Simulation summary

formula	space group	case	functional	remark	result
ScCoRhSi2	I-4m2	-	AM05	-	density of states within about 0.2 eV of the Fermi energy 0.472 states/eV per atom
PtPd2	#139	-	DFT (LDA)	-	density of states within about 0.2 eV of the Fermi energy 1.982 states/eV per atom; ⟨v_F⟩ 3.042 10⁵ m/s
LaTi2Si2N	I4/mmm	-	DFT (LDA)	-	density of states within about 0.2 eV of the Fermi energy 0.933 states/eV per atom
Y2BiO2	#139	(100) in-plane biaxial strain of +2.4%, no out-of-plane cell relaxation	WC	-	density of states within about 0.2 eV of the Fermi energy 0.126 states/eV per atom
Pt7Ni	Fm-3m	-	DFT (r2SCAN)	doubtful	density of states within about 0.2 eV of the Fermi energy 1.377 states/eV per atom
Sc2SbBi	P63/mmc	-	BEEF-vdW	-	density of states within about 0.2 eV of the Fermi energy 0.232 states/eV per atom
AuCuCoSn	#156	under an applied pressure of 5 GPa	hybrid DFT (HSE06)	-	density of states within about 0.2 eV of the Fermi energy 0.268 states/eV per atom; ⟨v_F⟩ 6.582 10⁵ m/s
SrNiAuCd	#160	-	DFT (PBEsol)	-	density of states within about 0.2 eV of the Fermi energy 0.483 states/eV per atom; ⟨v_F⟩ 5.294 10⁵ m/s
AgCuGa	Cc	-	DFT (r2SCAN)	-	density of states within about 0.2 eV of the Fermi energy 0.277 states/eV per atom
Ti2W2C3	#44	-	r2SCAN+D3(BJ)-ATM+SOC	-	density of states within about 0.2 eV of the Fermi energy 0.370 states/eV per atom
HfRuIrGa	#216	with the lattice vectors of TiRuIrGa	PBEsol+SOC	-	density of states within about 0.2 eV of the Fermi energy 0.076 states/eV per atom
TaAg2Ga3	P4mm	on the lattice of TaAg2Al3	SCAN	doubtful	density of states within about 0.2 eV of the Fermi energy 0.416 states/eV per atom
Ru2Ga3	I4/mmm	-	DFT (PBEsol)	doubtful	density of states within about 0.2 eV of the Fermi energy 0.411 states/eV per atom
BaIr2Ru	#160	-	vdW-DF-C09	-	density of states within about 0.2 eV of the Fermi energy 1.222 states/eV per atom; ⟨v_F⟩ 2.653 10⁵ m/s
Ti4Al3	#139	with the lattice vectors of V4Al3	MS0	-	density of states within about 0.2 eV of the Fermi energy 1.048 states/eV per atom
ScRhPt2	#123	[100] axis strained uniaxially by -2%	HISS	-	density of states within about 0.2 eV of the Fermi energy 0.525 states/eV per atom; ⟨v_F⟩ 6.207 10⁵ m/s; energy relative to the unstrained structure 4.400 meV per atom; σ (uniaxial, tension positive) -4.781 GPa
Bi2PS	#166	-	MS-B86bl	-	density of states within about 0.2 eV of the Fermi energy 0.428 states/eV per atom; ⟨v_F⟩ 8.941 10⁵ m/s
HfZrMoTe6	#156	-	optPBE-vdW	-	density of states within about 0.2 eV of the Fermi energy 0.445 states/eV per atom
ordered Ba0.5Sr1.5Zn	#99	-	PBEsol+SOC	-	density of states within about 0.2 eV of the Fermi energy 0.819 states/eV per atom
Nb3MoSi2Ge2	Pmm2	-	DFT (r2SCAN)	doubtful: it relaxed to a cell whose proportions differ from the given one's by over 8%	density of states within about 0.2 eV of the Fermi energy 0.448 states/eV per atom
Mo2Nb2CN3	#25	with the lattice vectors of Ta2Nb2CN3	DFT (r2SCAN)	-	density of states within about 0.2 eV of the Fermi energy 0.281 states/eV per atom
NbZn2Mg	#123	with the lattice vectors of NbZn2Al	rMS-RPBEl	-	density of states within about 0.2 eV of the Fermi energy 0.422 states/eV per atom; ⟨v_F⟩ 4.510 10⁵ m/s
C11b HfPd2	-	-	WC	-	density of states within about 0.2 eV of the Fermi energy 0.606 states/eV per atom; ⟨v_F⟩ 4.148 10⁵ m/s
TaNbGe	I4mm	-	rVV10	-	density of states within about 0.2 eV of the Fermi energy 0.534 states/eV per atom; ⟨v_F⟩ 4.717 10⁵ m/s